Compound  System  Method  Remark  Greatest depth of the Cl (below the host's highest atom, negative above it) [Å]  Closest approach of the projectile to any N atom [Å]  Closest approach of the projectile to any Si atom [Å]
reconstructed, unterminated β-Si<sub>3</sub>N<sub>4</sub>(0001) slab  one impact of a neutral 5 eV Cl atom, perpendicular impact, aimed 1.78 Å laterally from a N atom lying 0.8 Å beneath the top and 0.46 Å from a Si atom 1.9 Å beneath the top, 0 K slab  r2SCAN molecular dynamics  one trajectory, not a mean  0.20  2.08  1.84